Crystal, Symmetry, Method, Result
Er1 Nb6 Sn5, R-3m, r²SCAN, Er 5d orbital occupancy per atom 2.2; Er 5d-band center vs. EF (occupied states) -2.14 eV; Nb 4d orbital occupancy per atom 4.3; Nb 4d-band center vs. EF (occupied states) -1.98 eV; Sn 5s orbital occupancy per atom 1.3; Sn 5s-band center vs. EF (occupied states) -7.80 eV
Fe2 Mn5, C2/c, r²SCAN, Mn 3d orbital occupancy per atom 5.6; Mn 3d-band center vs. EF (occupied states) -3.09 eV; Fe 3d orbital occupancy per atom 6.8; Fe 3d-band center vs. EF (occupied states) -2.45 eV
Cu1 La1 S3 Sn1, Pnma, r²SCAN, La 5d orbital occupancy per atom 1.8; La 4f orbital occupancy per atom 0.2; mean energy of the filled lanthanum 4f states measured from the valence band edge -1.92 eV; Cu 3d orbital occupancy per atom 9.7; mean energy of the filled copper 3d states measured from the valence band edge -2.11 eV; Sn 5s orbital occupancy per atom 1.9
Hf3 Sn2 Ti4, C2/m, r²SCAN, Sn 5p orbital occupancy per atom 3.2; Sn 5p-band center vs. EF (occupied states) -3.24 eV
Am1 Ba2 Gd1 O6, Fm-3m, r²SCAN, Am 6d orbital occupancy per atom 1.5; mean energy of the filled americium 6d states measured from the valence band edge -3.36 eV; Am 5f orbital occupancy per atom 5.8; mean energy of the filled americium 5f states measured from the valence band edge -1.20 eV; O 2p orbital occupancy per atom 4.9; mean energy of the filled oxygen 2p states measured from the valence band edge -2.40 eV
La1 Rh9 Y2, R-3m, r²SCAN, Rh 4d orbital occupancy per atom 8.2; Rh 4d-band center vs. EF (occupied states) -2.51 eV
Rh12 Sc2 Si7, P-3, r²SCAN, Sc 3d orbital occupancy per atom 1.7; Sc 3d-band center vs. EF (occupied states) -2.29 eV; Rh 4d orbital occupancy per atom 8.4; Rh 4d-band center vs. EF (occupied states) -2.99 eV; Si 3p orbital occupancy per atom 2.7; Si 3p-band center vs. EF (occupied states) -4.23 eV
As3 Ir1 O9, P-1, r²SCAN, O 2p orbital occupancy per atom 4.7; mean energy of the filled oxygen 2p states measured from the valence band edge -4.98 eV
K1 Nb1 O6 U1, Pnma, r²SCAN, K 3p orbital occupancy per atom 6.0; mean energy of the filled potassium 3p states measured from the valence band edge -11.28 eV; U 6d orbital occupancy per atom 1.6; mean energy of the filled uranium 6d states measured from the valence band edge -3.28 eV; U 5f orbital occupancy per atom 2.5; mean energy of the filled uranium 5f states measured from the valence band edge -1.80 eV
Ba3PdAg, Cmcm, r²SCAN, Ba 5p orbital occupancy per atom 6.0; Ba 5p-band center vs. EF (occupied states) -14.40 eV; Pd 4d orbital occupancy per atom 9.7; Pd 4d-band center vs. EF (occupied states) -3.01 eV; Ag 4d orbital occupancy per atom 9.9; Ag 4d-band center vs. EF (occupied states) -4.86 eV
FePd6Cu2, C2/m, r²SCAN, Fe 3d orbital occupancy per atom 6.3; Fe 3d-band center vs. EF (occupied states) -4.13 eV; Pd 4d orbital occupancy per atom 9.4; Pd 4d-band center vs. EF (occupied states) -2.81 eV; Cu 3d orbital occupancy per atom 9.8; Cu 3d-band center vs. EF (occupied states) -2.24 eV
Ag1 Ga1 Te2, R3m, r2SCAN+rVV10, Ag 4d orbital occupancy per atom 9.8; Ag 4d-band center vs. EF (occupied states) -4.47 eV; Ga 4s orbital occupancy per atom 1.2; Ga 4s-band center vs. EF (occupied states) -7.44 eV; Ga 4p orbital occupancy per atom 1.8; Te 5s orbital occupancy per atom 1.7
CaCu3Al2, P6/mmm, r²SCAN, Cu 3d orbital occupancy per atom 9.7; Cu 3d-band center vs. EF (occupied states) -3.42 eV; Al 3p orbital occupancy per atom 2.8; Al 3p-band center vs. EF (occupied states) -3.20 eV
CsTaB2O6, Pmn21, r²SCAN, O 2p orbital occupancy per atom 4.9; mean energy of the filled oxygen 2p states measured from the valence band edge -2.69 eV
RbTlGeS3, C2/m, r2SCAN+rVV10, Rb 4p orbital occupancy per atom 6.0; mean energy of the filled rubidium 4p states measured from the valence band edge -10.27 eV; Tl 6s orbital occupancy per atom 1.9; mean energy of the filled thallium 6s states measured from the valence band edge -3.83 eV; Tl 6p orbital occupancy per atom 0.9; Ge 4s orbital occupancy per atom 1.2
Gd3 O24 Y13, P1, r²SCAN, O 2p orbital occupancy per atom 4.9; mean energy of the filled oxygen 2p states measured from the valence band edge -1.45 eV